compound & symmetry & system & theory & remark & result \\
\hline
Pt8Pd & - & film with its surfaces parallel to the (110) planes, about 12 Å thick ({100} on the underlying cubic axes), with Ni for the outermost Pt & DFT-r2SCAN & - & density of states within about 0.2 eV of the Fermi level 0.952 states/eV per atom; spin polarisation near the Fermi level -44.15 %; largest spin moment on one atom 1.140 μB \\
LuSn2 & Cmcm & (001) surface, 4.3 Å film & HSE12 & - & density of states within about 0.2 eV of the Fermi level 0.144 states/eV per atom \\
CaPdPtGe2 & P4/nmm, no. 129 & - & DFT-PBEsol & - & density of states within about 0.2 eV of the Fermi level 0.448 states/eV per atom \\
SrLaCo & Cmcm, no. 63 & (001)-oriented surface, 5.9 Å film & r2SCAN+SOC & - & density of states within about 0.2 eV of the Fermi level 1.212 states/eV per atom \\
SrIr2CuGa4 & R-3m, no. 166 & (11-20)-oriented surface, 6.3 Å film & vdW-DF-cx & - & density of states within about 0.2 eV of the Fermi level 0.553 states/eV per atom \\
AuCuIn & I4/mmm, no. 139 & (001)-oriented surface, 6.8 Å film & r2SCAN+SOC & - & density of states within about 0.2 eV of the Fermi level 0.462 states/eV per atom \\
Mg3Ag3Zn2 & Immm, no. 71 & (100)-oriented surface, 8.3 Å film & DFT-r2SCAN & doubtful & density of states within about 0.2 eV of the Fermi level 0.253 states/eV per atom \\
HfIn2 & - & (010) film, about 14 Å thick & optB86b-vdW & - & density of states within about 0.2 eV of the Fermi level 0.430 states/eV per atom \\